{"compound": "amorphous SiO2 with 4.1 OH per nm²", "system": "band of the O-H stretch of hydrogen-bonded OH bonded to Si (one mode per cell) at the reacting site before the step O-H* + O-HfBr3* → (O)2HfBr2* + HBr (earlier: HfBr4 binds at O-H and loses Br as HBr), 1.5 nm² cell", "method": "PBEsol", "remark": "not checked against measurements; one small patch, and a learned potential made the glass; rough, from few k-points", "infrared intensity per cell, sum of the two in-plane polarizations [km/mol]": 910}